Computed values

Compound  Case  Method  Remark  O-Mo bond distance [Å]  Vertical offset Δz from the highest non-H atom of the pre-adsorption surface [Å]
amorphous HfO2 surface at a coverage of 6.7 OH per nm²  O atom (bonded to Mo) of intact adsorbed MoOCl4, 0.84 nm⁻² coverage  r²SCAN+rVV10  one small patch, and a learned potential made the glass; at best metastable, as a reacted form is lower; a bond of the surface opens  1.68  0.5